First-principles data

crystal	system	method	remark	result
monoclinic HfO2(-111) hydroxylated to 2.3 OH/nm² at terminal sites and 2.3 OH/nm² at bridging sites	bis(ethylcyclopentadienyl)ruthenium adsorbed on a full inhibitor layer of aniline (bound by aniline + OH* → C6H6N* + H2O; 4.6 per nm²), surface cell area 1.31 nm²	optB88-vdW//r²SCAN+rVV10	not checked against measurements	molecular E_ads, negative for exothermic adsorption -0.79 eV
bare TiN(100) slab	reaction C2H3O2* → C2H3O* + O* at a full inhibitor layer of acetic acid (bound by AcOH → C2H3O2* + ½ H2; 5.6 per nm²), surface cell area 1.78 nm²	transition-state theory on optB88-vdW//r²SCAN+rVV10	r2SCAN+rVV10 missed its lab check on layers' densities and losses; faster ways of decomposing weren't searched; the product can fall back, so it assumes a further step that takes 1 s; the products may lie far above their lowest places; with estimated vibrations	log10(net TOF / s⁻¹) at 150 °C, without competing reactions -22.1; log10(net TOF / s⁻¹) at 250 °C, without competing reactions -17.9; log10(net TOF / s⁻¹) at 350 °C, without competing reactions -15.0; log10(net TOF / s⁻¹) at 450 °C, without competing reactions -13.0
bare Ru(0001) surface	reaction Si(OH)(OtBu)3 → C12H27O4Si* + H* (by O-H scission; Si(OH)(OtBu)3 = tris(tert-butoxy)(hydroxy)silane) at a full inhibitor layer of (dimethylamino)trimethylsilane (bound by SiMe3(NMe2) → SiC5H14N* + ½ H2; 1.9 per nm²), less one molecule per cell,, surface cell area 1.57 nm²	r²SCAN+rVV10	not checked against measurements; an unconfirmed saddle	transition-state energy relative to the separated reactants -0.85 eV; activation barrier relative to the adsorbed state 0.31 eV; change in transition-state energy due to the inhibitor (inhibited − uninhibited, most favorable site on each) 0.47 eV
a-SiO2 (4.1 OH/nm²)	reaction O-H* + MoCl5 → O-MoCl4* + HCl at a full inhibitor layer of (dimethylamino)dimethyl(octyl)silane (bound by SiMe2(nOct)(NMe2) + H* → SiC10H23* + C2H7N; 2.8 per nm²), surface cell area 1.45 nm²	r²SCAN+rVV10	an unconfirmed saddle; one patch of a glass that a learned potential made; the slab has a lower form	transition-state Bader charge of the reacting O atom -1.42 e; transition-state Bader charge of the reacting H atom 0.53 e; transition-state Bader charge of the reacting Mo atom 2.12 e; transition-state Bader charge of the reacting Cl atom -0.53 e
bare W(110)	reaction [C5H4N]* + Ru(tmm)(CO)3 → [C5H4N]Ru(tmm)(CO)2* + CO (Ru(tmm)(CO)3 = tricarbonyl(trimethylenemethane)ruthenium) at a full inhibitor layer of pyridine (bound by pyridine → C5H4N* + ½ H2; 4.7 per nm²), 1.48 nm² cell, gas at 10 Pa	transition-state theory on optB88-vdW//r²SCAN+rVV10	not checked against measurements; from a constrained structure, not a true saddle; other bonds change too; the final products' energy is unknown; with estimated vibrations	log10(net TOF / s⁻¹) at 150 °C, without competing reactions -33.6